Simulation summary

Within an independent-particle absorption spectrum (r2SCAN, shifted to HSE06's gap), Ga$_2$Al$_4$O$_9$ [C2/m] is found to have a calculated optical absorption edge minus bandgap of 0.17 eV, a birefringence (λ = 589 nm) of 0.016 and a refractive index at 589 nm of 1.75. TaTe$_4$I [P$\bar{1}$] was studied in an independent-particle absorption spectrum (r2SCAN, shifted to HSE06's gap), where its calculated optical absorption edge minus bandgap equals 0.13 eV, its birefringence (λ = 589 nm) equals 2.750 and its refractive index at 589 nm equals 3.67. Within an independent-particle absorption spectrum (r2SCAN+U, shifted to HSE06's gap), La$_2$MgMnO$_6$ [P2$_1$/c] (gap: HSE06, wavelength: 193, thickness: 500) is found to have a calculated optical absorption edge minus bandgap of 0.22 eV, a refractive index at 193 nm of 2.54 and a birefringence (λ = 193 nm) of 0.116. Hg$_3$BeS$_4$ [I$\bar{4}$2m] was studied in an independent-particle absorption spectrum (r2SCAN, shifted to HSE06's gap), where its calculated optical absorption edge minus bandgap equals 0.04 eV. Within an independent-particle absorption spectrum (r2SCAN+rVV10, shifted to G0W0's gap), MgZn4Te5 [P3m1] is found to have a calculated optical absorption edge minus bandgap of 0.12 eV, a birefringence (λ = 589 nm) of 0.004 and a refractive index at 589 nm of 2.74. Within an independent-particle absorption spectrum (r2SCAN, shifted to HSE06's gap), ZnAlSbTe [Pmm2] is found to have a calculated optical absorption edge minus bandgap of 0.49 eV, a birefringence (λ = 589 nm) of 0.031 and a refractive index at 589 nm of 3.48. cubic barium zirconate [Pm$\bar{3}$m] (gap: HSE06, wavelength: 589, thickness: 500) was studied in an independent-particle absorption spectrum (r2SCAN, shifted to HSE06's gap), where its calculated optical absorption edge minus bandgap equals 0.31 eV, its refractive index at 589 nm equals 2.07 and its birefringence (λ = 589 nm) equals 0.000. Li$_2$W$_2$O$_7$ (lithium ditungstate) [P$\bar{1}$] (gap: HSE06, wavelength: 589, thickness: 500) was studied in an independent-particle absorption spectrum (r2SCAN, shifted to HSE06's gap), where its calculated optical absorption edge minus bandgap equals 0.10 eV, its refractive index at 589 nm equals 2.03 and its birefringence (λ = 589 nm) equals 0.115. huntite-type yttrium gallium borate [R32] was studied in an independent-particle absorption spectrum (r2SCAN, shifted to HSE06's gap), where its calculated optical absorption edge minus bandgap equals 0.34 eV, its birefringence (λ = 589 nm) equals 0.063 and its refractive index at 589 nm equals 1.79. Sr2Hf3O8 [C2/m] (gap: own, wavelength: 589, thickness: 500) was studied in r²SCAN, where its calculated optical absorption edge minus bandgap equals 0.30 eV, its calculated Kane energy E$_P$ of the lowest direct interband transition equals 0.04 eV, its refractive index at 589 nm equals 1.97 and its birefringence (λ = 589 nm) equals 0.091. MnZrO$_3$ [R3c] was studied in an independent-particle absorption spectrum (r2SCAN, shifted to HSE06's gap), where its calculated optical absorption edge minus bandgap equals 0.02 eV, its birefringence (λ = 589 nm) equals 0.053 and its refractive index at 589 nm equals 2.10. Within an independent-particle absorption spectrum (r2SCAN, shifted to HSE06's gap), CdZn2Se3 [Cc] is found to have a calculated optical absorption edge minus bandgap of 0.03 eV. Mg3MoO6 [R3] was studied in an independent-particle absorption spectrum (r2SCAN, shifted to HSE06's gap), where its calculated optical absorption edge minus bandgap equals 0.17 eV. La$_2$FeGaO$_6$ [P2$_1$/c] (gap: own, wavelength: 413, thickness: 200) was studied in r2SCAN+U, where its calculated optical absorption edge minus bandgap equals 0.49 eV, its calculated Kane energy E$_P$ of the lowest direct interband transition equals 0.00 eV, its refractive index at 413 nm equals 2.59 and its birefringence (λ = 413 nm) equals 0.077. Within an independent-particle absorption spectrum (r2SCAN, shifted to HSE06's gap), GaAlSb2 [R3m] is found to have a calculated optical absorption edge minus bandgap of 0.08 eV, a birefringence (λ = 589 nm) of 0.029 and a refractive index at 589 nm of 4.21. GaGeO3 [P-31m] (gap: HSE06, wavelength: 220, thickness: 500) was studied in an independent-particle absorption spectrum (r2SCAN, shifted to HSE06's gap), where its calculated optical absorption edge minus bandgap equals 0.12 eV, its refractive index at 220 nm equals 2.36 and its birefringence (λ = 220 nm) equals 0.381. KZrSnF$_7$ [Pmna] (gap: G0W0, wavelength: 589, thickness: 500) was studied in an independent-particle absorption spectrum (r2SCAN, shifted to G0W0's gap), where its calculated optical absorption edge minus bandgap equals 0.23 eV, its refractive index at 589 nm equals 1.55 and its birefringence (λ = 589 nm) equals 0.015. Within an independent-particle absorption spectrum (r2SCAN, shifted to HSE06's gap), Ba$_2$AgScO$_4$ [P4/mmm] (gap: HSE06, wavelength: 589, thickness: 500) is found to have a calculated optical absorption edge minus bandgap of 0.26 eV, a refractive index at 589 nm of 2.15 and a birefringence (λ = 589 nm) of 0.084. Within an independent-particle absorption spectrum (r2SCAN, shifted to HSE06's gap), CaZr(BO$_3$)$_2$ (calcium zirconium borate) [R$\bar{3}$] is found to have a calculated optical absorption edge minus bandgap of 0.04 eV, a birefringence (λ = 589 nm) of 0.072 and a refractive index at 589 nm of 1.79. CuPt-ordered InGaP$_2$ [R3m] (gap: HSE06, wavelength: 589, thickness: 500) was studied in an independent-particle absorption spectrum (r2SCAN, shifted to HSE06's gap), where its calculated optical absorption edge minus bandgap equals 0.16 eV, its refractive index at 589 nm equals 3.36 and its birefringence (λ = 589 nm) equals 0.044. Within an independent-particle absorption spectrum (r2SCAN, shifted to HSE06's gap), ScAl2CON [P3m1] is found to have a calculated optical absorption edge minus bandgap of 0.71 eV, a birefringence (λ = 589 nm) of 0.139 and a refractive index at 589 nm of 2.40. cubic cadmium selenide [F$\bar{4}$3m] was studied in an independent-particle absorption spectrum (r2SCAN, shifted to HSE06's gap), where its calculated optical absorption edge minus bandgap equals 0.02 eV. Bi2Si3O9 [P63/m] was studied in an independent-particle absorption spectrum (r2SCAN, shifted to HSE06's gap), where its calculated optical absorption edge minus bandgap equals 0.68 eV, its birefringence (λ = 589 nm) equals 0.041 and its refractive index at 589 nm equals 1.83. Within an independent-particle absorption spectrum (r2SCAN, shifted to HSE06's gap), Ag$_2$CuAsS$_4$ [I$\bar{4}$] is found to have a calculated optical absorption edge minus bandgap of 0.02 eV.